Simulation summary

compound  symmetry  experiment  method  result
Fe<sub>12</sub>NaSb<sub>6</sub>  P-31m  -  r²SCAN  G-modulus 27 GPa; E-modulus 71 GPa
wurtzite ZnS  P63mc  ZnS (zinc blende, F-43m): formation enthalpy = -1.05 eV/atom (298 K)  r²SCAN+rVV10  heat of formation -1.0 eV per atom